Calculated properties

short-circuited Mo(110)/Hf0.5Zr0.5O2(001)/Mo(110) capacitor with a polar Pca2_1 film, 8 cation planes thick, ordered alloy, bcc Mo strained to fit the film, abrupt single-domain model, polarization counted from cubic fluorite, with 1/2 O added and 1/2 H added for each outermost cation at its top interface, polarized away from the top interface; RPBE on r2SCAN+rVV10 geometries (remark: not checked against measurements; includes any change in the interface's reconstruction); energy change from the stoichiometric interface (relative to O2 and H2 at 0 K, uncorrected): -3.65 eV per OH added
a shorted capacitor of polar (Pca21) Hf0.5Zr0.5O2 (001) between W(110) electrodes, 8 cation planes thick, ordered alloy, bcc W strained to fit the film, abrupt single-domain model, polarization counted from cubic fluorite, with 1/2 O added and 1/2 H added for each outermost cation at its top interface, polarized away from the top interface; PBEsol with a finer k-mesh on r2SCAN+rVV10 geometries (remark: not checked against measurements; includes any change in the interface's reconstruction); energy change from the stoichiometric interface (relative to O2 and H2 at 0 K, uncorrected): -4.39 eV per OH added